Computed values

With r2SCAN+rVV10, we obtain for O15Sr4Ta4 (Cm) a formation energy of -3.2 eV/atom.

With DFT (r2SCAN), we obtain for the (0001) surface of SrLa2Y5NiBi6S2 (P63mc) an adsorption energy of whole H2 in r2SCAN of -0.07 eV.

Calculations on BeCdS2 (I-42d) with r2SCAN+rVV10 yield a density of 4.09 g/cm³ and a cohesive energy of 3.82 eV/atom.

With DFT (PBEsol), we obtain for TiNbPt3 (I4mm) a formation energy of -0.7 eV/atom.

With DFT (r2SCAN), we obtain for Pb5ZrTi4O15 (Cmm2) an electronic permittivity by r2SCAN of 5.92.

With DFT (r2SCAN), we obtain for a neutral carbon vacancy (Vac_C) in C3GaV4 (P63/mmc) a change of the net moment by a vacancy of 0.00 μB.

Calculations on a neutral O vacancy in Hf3SnO2(AsO4)4 (C2/m) (O-rich) with DFT (r2SCAN) yield a formation energy of 2.2 eV.

Calculations on Gd2LuNO5Ti (Cmc21) with DFT (r2SCAN) yield a shear modulus of 65 GPa and a Young's modulus of 170 GPa.